First-principles data

crystal	symmetry	system	theory	distance from the F atom to its nearest neighbour, P (charge +1) [Å]	distance from the F atom to its nearest neighbour, Al (charge -1) [Å]
GaAl3P4 (gallium aluminum phosphide)	P-43m	point defect F_i, atomically ordered alloy	DD-RSH-CAM	1.70	2.06